Calculated properties

| Formula | Space group | Method | γ<sub>surf</sub> [J m⁻²] |
|---|---|---|---|
| Nb<sub>4</sub>Os<sub>4</sub>Sb<sub>3</sub>Sn (221) | P-43m | r2SCAN | 2.05 |